DFT results

Task: estimate the optB88-vdW result for a neutral As vacancy defect in tetragonal strontium silver arsenide SrAg₆As₂ (P4/mmm, No. 123) (36-site supercell).
Answer: electronic density of states near the Fermi level (within about 0.4 eV) 0.301 states/eV per atom

Task: estimate the HSE06 hybrid DFT result for monoclinic ordered BePbP₀.₅As₁.₅ (C2, No. 5).
Answer: calculated bandgap energy 0.53 eV

Q: What does PET-MAD-S 1.6 (machine-learned potential) give for Ca3MgAg2 (P4/mmm)?
A: The ΔH_f is -0.22 eV/atom.

Task: estimate the DFT (PBEsol) result for cubic Co₃PtAl₄ intermetallic (Im3̄m, No. 229).
Answer: electronic density of states near the Fermi level (within about 0.4 eV) 0.484 states/eV per atom, spin polarisation in the vicinity of the Fermi level 22.25 %, G_VRH 80.61 GPa, E_Hill 212.0 GPa, highest phonon frequency at q = 0 for the cell used in the calculation 399.8 cm-1 and largest atomic spin magnetic moment 0.454 μ_B